Calculated properties

V3S4 (C2/m) (no spin) was studied in GGA-PBEsol, where its electronic DOS in a window of about ±0.4 eV centered on the Fermi energy equals 0.844 states/eV per atom.
Within GGA-PBEsol, RbNb2O5 (Cmmm) is found to have an electronic DOS in a window of about ±0.4 eV centered on the Fermi energy of 0.201 states/eV per atom.
orthorhombic Co2Si2TiV (Pmc21) (uniaxial [001] strain of +2.4%, laterally clamped) was studied in GGA-PBE, where its electronic DOS in a window of about ±0.4 eV centered on the Fermi energy equals 0.797 states/eV per atom, its ΔE vs. the undeformed cell equals 6.513 meV atom⁻¹ and its uniaxial tensile stress (negative in compression) equals 6.870 GPa.
Within GGA-PBE, orthorhombic MnTe2Zn (Pmmm) (+1.5% isotropic strain within the (010) plane) is found to have an electronic DOS in a window of about ±0.4 eV centered on the Fermi energy of 0.286 states/eV per atom and a largest on-site spin moment of 4.029 Bohr magnetons.
monoclinic ReSe4W (P21/m) (keeping the WReS4 lattice) was studied in r²SCAN, where its electronic DOS in a window of about ±0.4 eV centered on the Fermi energy equals 0.313 states/eV per atom.
Within r²SCAN, monoclinic Mo2N3W (C2/m) (C2/m ordering, 33% unlike pairs) is found to have an electronic DOS in a window of about ±0.4 eV centered on the Fermi energy of 0.443 states/eV per atom and an E − E(C2/m order, 50% unlike pairs) of 0.448 meV atom⁻¹.
monoclinic CuO2Sn (Pm) was studied in LDA, where its electronic DOS in a window of about ±0.4 eV centered on the Fermi energy equals 0.354 states/eV per atom.
ZrTaC2 (P-3m1) was studied in GGA-PBE, where its electronic DOS in a window of about ±0.4 eV centered on the Fermi energy equals 0.258 states/eV per atom.
tetragonal AuMn2Si (P4/mmm) was studied in GGA-PBEsol, where its electronic DOS in a window of about ±0.4 eV centered on the Fermi energy equals 0.684 states/eV per atom and its largest on-site spin moment equals 2.295 Bohr magnetons.
In the lab, Cr3Se4 (C2/m) shows an ordered moment of 4 μB (for Cr, 4.2 K, Cr I site). Within GGA-PBEsol, monoclinic Cr3Se4 (C2/m) (spin-polarized, FM) is found to have an electronic DOS in a window of about ±0.4 eV centered on the Fermi energy of 0.467 states/eV per atom, a spin polarization around the Fermi energy of 30.14 % and a largest on-site spin moment of 2.929 Bohr magnetons.
orthorhombic NbSi8Ti3 (C222) was studied in LDA, where its electronic DOS in a window of about ±0.4 eV centered on the Fermi energy equals 0.277 states/eV per atom.
Within PW91, bct Sn (I4/mmm) is found to have an electronic DOS in a window of about ±0.4 eV centered on the Fermi energy of 0.566 states/eV per atom.
Experimentally, unstrained HgCr2S4 (Fd-3m) has an ordered moment of 2.71 μB (for Cr, 4.2 K). HgCr2S4 (Fd-3m) (-3% uniaxial strain along [110], other dimensions held) was studied in GGA-PBEsol, where its electronic DOS in a window of about ±0.4 eV centered on the Fermi energy equals 0.237 states/eV per atom, its spin polarization around the Fermi energy equals 83.57 %, its largest on-site spin moment equals 2.842 Bohr magnetons, its ΔE vs. the undeformed cell equals 8.003 meV atom⁻¹ and its uniaxial tensile stress (negative in compression) equals -4.308 GPa.
Within PBE+D3(BJ), LaTe2 (P63/mmc) (remark: doubtful) is found to have an electronic DOS in a window of about ±0.4 eV centered on the Fermi energy of 0.597 states/eV per atom.
tetragonal CoFeMnNi9 (P4mm) was studied in SCAN, where its electronic DOS in a window of about ±0.4 eV centered on the Fermi energy equals 0.649 states/eV per atom, its spin polarization around the Fermi energy equals -53.82 % and its largest on-site spin moment equals 3.639 Bohr magnetons.
ZrTi3N4 (Imma) was studied in r²SCAN, where its electronic DOS in a window of about ±0.4 eV centered on the Fermi energy equals 0.410 states/eV per atom.
Within GGA-PBEsol, O6Os2Rb beta-pyrochlore (keeping the KOs2O6 lattice) is found to have an electronic DOS in a window of about ±0.4 eV centered on the Fermi energy of 0.582 states/eV per atom.
monoclinic CN2Ti2V (C2) (ordered Imm2 structure) was studied in GGA-PBE, where its electronic DOS in a window of about ±0.4 eV centered on the Fermi energy equals 0.478 states/eV per atom and its relative energy vs. Immm ordering equals -2.260 meV atom⁻¹.
Within GGA-PBEsol, hexagonal N3NbTaTi (P-6m2) ([11-20] axis strained uniaxially by +1%) is found to have an electronic DOS in a window of about ±0.4 eV centered on the Fermi energy of 0.364 states/eV per atom.
orthorhombic Ba2Cu3O7Sc (Pmmm) (at 2 GPa) was studied in r²SCAN (remark: doubtful), where its electronic DOS in a window of about ±0.4 eV centered on the Fermi energy equals 0.214 states/eV per atom.
orthorhombic C8K (Fddd) was studied in rVV10 (remark: doubtful), where its electronic DOS in a window of about ±0.4 eV centered on the Fermi energy equals 0.195 states/eV per atom.
Within WC, hexagonal N6Nb5V (P-6m2) (-1% isotropic strain within the (11-20) plane) is found to have an electronic DOS in a window of about ±0.4 eV centered on the Fermi energy of 0.277 states/eV per atom.
Within GGA-PBE, tetragonal NaO (P4/mmm) is found to have an electronic DOS in a window of about ±0.4 eV centered on the Fermi energy of 0.604 states/eV per atom and a relative energy E_rel (reference: P-62m structure) of 428.5 meV atom⁻¹.
Within GGA-PBE, monoclinic HfN2Zr (C2/m) (keeping the HfTiN2 lattice) is found to have an electronic DOS in a window of about ±0.4 eV centered on the Fermi energy of 0.276 states/eV per atom.